Calculated properties

At the r²SCAN+rVV10 level, LiHgPO4 [P-42_1m] (at 300 kelvin) shows a frequency ω at which the normalized cumulative κL of 100 nm grains reaches 50% of 73 cm-1 and a frequency ω at which the normalized cumulative κL of 100 nm grains reaches 90% of 203 cm-1.

At the r2SCAN level, CaAl2P2 [P63/mmc] (at 300 K) shows a frequency ω at which the normalized cumulative κL of 100 nm grains reaches 50% of 138 cm-1 and a frequency ω at which the normalized cumulative κL of 100 nm grains reaches 90% of 230 cm-1.